Simulation summary

Formula  Symmetry  System  Theory  Remark  Result  lab value
GaIn4AsSb4(11-20)  R3m  slab thickness = 4.5 Å  HSEsol  doubtful: this k-mesh is coarse for a metal  ionisation energy 5.28 eV  -
Zr3HfSe6Te2  P3m1  neutral tellurium self-interstitial, 36-atom supercell, referenced to the pure elements  DFT (r2SCAN)  doubtful: it includes the strain energy of another functional's geometry  formation energy 2.65 eV  -
NbTa3VC5  R3m  neutral tantalum vacancy (site 2 of 3), 40-atom supercell, referenced to the pure elements  hybrid DFT (HSE06)  doubtful: it includes the strain energy of another functional's geometry  formation energy 4.62 eV  -
cinnabar-type HgSe  P3221  Si substituting for Se, 3.7% Si  HSE06+D3(BJ)  doubtful  calculated largest spacing between adjacent energy levels near the Fermi level 0.583 eV; calculated ε(lowest unoccupied) − ε(highest occupied) 0.583 eV  undoped HgSe (F-43m): band gap = 0.0 eV (zero-gap material)
Rb2LiCrBr6  P-3m1  (10-10) surface, 12.6 Å film  hybrid DFT (HSE06)  -  calculated energy band gap 3.13 eV  -
MnCs3O3  P1  neutral cesium vacancy (5-fold site), 28-site supercell  hybrid DFT (HSE06)  -  calculated largest spacing between adjacent energy levels near the Fermi level 2.402 eV; calculated ε(lowest unoccupied) − ε(highest occupied) 2.402 eV; net spin magnetisation per cell 1 Bohr magnetons; maximum local spin moment 3.306 Bohr magnetons  -
Rh6ScAs4  P-6m2  antimony dopant on an arsenic site (9-fold site), substitution level 1/12  r²SCAN+rVV10  -  density of states within about 0.4 eV of the Fermi energy 0.506 states/eV per atom  -
MgIrZn2O6  R3  -  HISS+SOC  -  density of states within about 0.4 eV of the Fermi energy 0.244 states/eV per atom  -
Ti3Ru4Al  Pmmm  neutral Ti vacancy (14-fold site), 32-atom cell, from the pure elements  r²SCAN+SOC  -  formation energy 5.13 eV  -
ScYMg14  P4/mmm  indium dopant on a magnesium site (next to 8 Mg), x_In = 7.14%  BEEF-vdW  -  density of states within about 0.4 eV of the Fermi energy 0.521 states/eV per atom  -
IrBaP(001)  Cmce  slab thickness = 11.5 Å  DFT (r2SCAN)  -  work function 3.85 eV  -
Pd7Sr3Si2  C2/m  -  DFT (r2SCAN)  -  density of states within about 0.4 eV of the Fermi energy 0.375 states/eV per atom  -
NaBa3TaO6  R-3c  -  hybrid DFT (HSE06)  -  calculated largest spacing between adjacent energy levels near the Fermi level 4.954 eV; calculated ε(lowest unoccupied) − ε(highest occupied) 4.954 eV  -
Sn2Ir  Fm-3m  antimony dopant on a tin site, substitution level 1/16  AM05  -  density of states within about 0.4 eV of the Fermi energy 0.431 states/eV per atom  -
Ga3NiRu2Zr3(10-10)  P-62m  slab thickness = 12.3 Å  hybrid DFT (HSE06)  -  density of states within about 0.2 eV of the Fermi energy 0.553 states/eV per atom  -
LaIrAl3  I4mm  (100) surface, 8.6 Å film  DFT (r2SCAN)  doubtful  density of states within about 0.2 eV of the Fermi energy 0.590 states/eV per atom  -
Ga2IrTi5  I4/mmm  aluminum dopant on a gallium site, x_Al = 25%  HSE12s+SOC  doubtful: the cells may differ in a second way, such as a distortion that only some of them made, so their differences needn't come from the stated change  density of states within about 0.4 eV of the Fermi energy 0.497 states/eV per atom  -
In4Na4As3P  P1  -  DFT (r2SCAN)  doubtful  m_e* 0.13 m_e  -
VNb4C5(110)  C2/m  slab thickness = 11.8 Å  r²SCAN+SOC  -  work function 3.55 eV  -
Na2KP(010)  Pmmn  slab thickness = 12.8 Å  vdW-DF3-opt2  -  conduction band minimum below the vacuum level 2.59 eV  -
Pb4Se3Te  Cmmm  neutral Se vacancy (site 2 of 2), 32-atom cell, from the pure elements  PET-MAD-S 1.6 (machine-learned potential)  -  formation energy 2.82 eV  -
Mo2STe2Se  Pm  -  r²SCAN+rVV10  -  calculated energy band gap 0.00 eV  -
AgBaF5  P-1  -  AM05  doubtful: it includes the strain energy of another functional's geometry  formation energy per atom -2.30 eV per atom  -
Sc4CS3  Cmmm  -  DFT (PBEsol)  -  incompressibility 118 GPa  -